Simulation summary

crystal	symmetry	case	lab value	functional	remark	result
hexagonal Ba₇Br₂Cl₁₂	P6̄, No. 174	-	-	r2SCAN+rVV10	without LO-TO splitting	maximum zone-center phonon frequency (no LO-TO splitting) 218 cm^-1
monoclinic Cu₈Fe₂O₅(PO₄)₄	C2, No. 5	-	-	r2SCAN+U	-	E_form -1.63 eV per atom
cubic Ba₂AuAs	Fm3̄m, No. 225	electrons in the conduction band	-	HSE06+SOC	-	thermopower at 600 K for a doping level of 1e+18 cm⁻³ -551 uV/K; thermopower at 600 K for a doping level of 1e+19 cm⁻³ -355 uV/K; thermopower at 600 K for a doping level of 1e+20 cm⁻³ -171 uV/K; thermopower at 600 K for a doping level of 1e+21 cm⁻³ -53 uV/K
cubic Sr₄Nb₃VO₁₂	Im3̄m, No. 229	V 2p3/2 core level	-	r2SCAN+U	-	electron binding energy with the Fermi level taken as zero 514.99 eV
Be2PN3	Cmc21	at 300 K	-	DFT-r2SCAN	-	frequency at which the normalised accumulated lattice thermal conductivity for 100 nm crystallites reaches 50% 280 cm^-1; frequency at which the normalised accumulated lattice thermal conductivity for 100 nm crystallites reaches 90% 524 cm^-1
cubic cesium potassium antimonide	Fm3̄m, No. 225	-	refractive index 0.717 (at 206 nm)	r2SCAN and r2SCAN+rVV10	-	high-frequency dielectric constant ε∞ 6.10; ionic dielectric constant ε_ion 7.18; refractive index (RI) 2.47; Δn 0.000; reflectance R (hν < Eg) 0.179; electronic contribution to the polarizability 23.5 Å³ per formula unit
monoclinic AuCrSe₄	P2/m, No. 10	-	-	DFT-r2SCAN	-	⟨ωph⟩ 158 cm^-1; Debye temperature from the first moment of the phonon density of states 303 K; maximum phonon gap 16 cm^-1; vibrational zero-point energy 29.4 meV per atom; constant-volume specific heat capacity at 298 K 0.250 kJ/(kg K)
trigonal CaSbAsO₆	P3̄1c, No. 163	at 600 kelvin	-	DFT-r2SCAN	-	phonon thermal conductivity 5.6 W m-1 K-1; κ_lat without phonon-isotope scattering 5.6 W m-1 K-1; lattice thermal conductivity including grain-boundary scattering (100 nm grains) 4.3 W m-1 K-1; phonon thermal diffusivity Dph 1.9 mm²/s; isochoric volumetric heat capacity 3.03 MJ/(m³ K); heat-capacity-weighted anharmonic phonon linewidth as a percentage of frequency 2.1
Zr2N	P42/mnm	-	-	DFT-r2SCAN	-	superconducting critical temperature Tc at μ* = 0.10 1.2 K; superconducting critical temperature Tc at μ* = 0.16 0.17 K
tetragonal praseodymium oxybromide	P4/nmm, No. 129	at 600 kelvin	-	r2SCAN+rVV10	-	median heat-carrier speed in the most thermally conductive direction 2.0 km s⁻¹; κ-weighted median phonon lifetime for transport along the most conductive direction 3.0 ps
orthorhombic YWN₃	Cmcm, No. 63	at 600 kelvin	-	DFT-r2SCAN	-	median speed of the phonons responsible for heat conduction along the hardest heat-flow direction 2.2 km s⁻¹; median lifetime of heat-carrying phonons along the direction of lowest thermal conductivity 9.3 ps
trigonal ThCu₂P₂	P3̄m1, No. 164	at 300 kelvin	-	DFT-r2SCAN	-	phonon thermal conductivity along the a axis 11 W m-1 K-1; b-axis lattice thermal conductivity 11 W m-1 K-1; c-axis lattice thermal conductivity 5.3 W m-1 K-1
tetragonal Tl₄PbSe₃	I4/mcm, No. 140	-	-	r2SCAN+rVV10	has imaginary modes; without LO-TO splitting	maximum zone-center phonon frequency (no LO-TO splitting) 126 cm^-1
Cu2InBSe4	I-4	electrons	-	HSE06+SOC	-	thermopower at 600 K for a doping level of 1e+18 cm⁻³ -339 uV/K; thermopower at 600 K for a doping level of 1e+19 cm⁻³ -160 uV/K; thermopower at 600 K for a doping level of 1e+20 cm⁻³ -63 uV/K
orthorhombic Rb₂MnS₂	Ibam, No. 72	-	-	r2SCAN+rVV10	-	first-neighbor distance r(Mn–S) 2.41 Å; first-neighbor distance r(Rb–S) 3.31 Å
AgTaF6	P42/mcm	holes	-	r2SCAN+SOC	The holes are so heavy that they may hop rather than move in bands, which the calculation assumes	peak τ-scaled power factor σS²/τ at 300 K 9.8 ×10¹⁰ W/(m K² s); peak τ-scaled power factor σS²/τ at 600 K 7.9 ×10¹⁰ W/(m K² s); peak τ-scaled power factor σS²/τ at 900 K 6.2 ×10¹⁰ W/(m K² s)